DFT results

[finite-field PBEsol] (10-10) surface of AlN with one NH2 group bonded to each outermost aluminum and one hydrogen atom to each outermost nitrogen, those unreacted N-H bonds that were held in place (12 per cell) around the step N-H* + SiMe3(NMe2) → N-SiMe3* + HNMe2, cell covering 0.9 square nanometres (remark: not checked against measurements; the product may have lower forms; each bond is taken as a local mode): summed IR stretch intensity (after the step, E ⊥ surface) = 95 km/mol
[finite-field PBEsol] otherwise hydrogen-covered silicon (110) face, those unreacted Si-H bonds that were held in place (9 per cell) around the step Si2H6(g) → Si2H5* + H* (at two bonded surface atoms (bare Si and bare Ge)), cell covering 1.3 square nanometres (remark: not checked against measurements; the product may have lower forms; each bond is taken as a local mode): summed IR stretch intensity (after the step, E ⊥ surface) = 53 km/mol